{"compound": "trigonal Te2Y", "space_group": "P-3m1", "method": "r2SCAN+D4", "total magnetic moment per atom [μB per atom]": 0.00}
{"compound": "triclinic CuIn4Se6", "space_group": "P1", "method": "DFT-r2SCAN", "total magnetic moment per atom [μB per atom]": 0.00}